Simulation summary

Si(111), with one H on each top Si atom, then modified (added HCl: 5.2 per nm²), recoil ejection of H from the surface, kick along the outward normal to the H atom, which has 1 H-Si bond to the surface and lies 2.27 Å below the highest atom, 1.15 nm² cell at 0 K, one trajectory after a recoil of 4.203 eV
functional: r2SCAN molecular dynamics
spin moment inside the atomic spheres of the hydrogen at 1.94 fs: 0.00 μ_B
spin moment inside the atomic spheres of the hydrogen at 4.11 fs: 0.00 μ_B
spin moment inside the atomic spheres of the hydrogen at 6.85 fs: 0.00 μ_B
spin moment inside the atomic spheres of the hydrogen at 11.13 fs: 0.32 μ_B
spin moment inside the atomic spheres of the hydrogen at 17.61 fs: 0.35 μ_B
spin moment inside the atomic spheres of the hydrogen at 29.04 fs: 0.35 μ_B